Simulation summary

| Formula | Space group | Theory | Theoretical electronic band gap [eV] |
|---|---|---|---|
| trigonal HfSnPtS6 | #163 | HSE06 | 2.27 |
| tetragonal RuPt8 | #139 | TM | 0.00 |